Compound; Method; R(B-Br_LG) in the reactant, LG = leaving group [Å]; Overall Wiberg-Mayer bond order between the leaving ligand and the rest of the complex; Inverse compliance constant of the breaking bond [N/m]; net charge on the dissociating ligand in the undissociated reactant from Bader analysis [e]; Unrelaxed electronic dissociation energy [kJ/mol]
gas-phase reaction BBr2 → BBr + Br; PBE0-D3(BJ); 1.876; 1.39; 297; -0.59; 317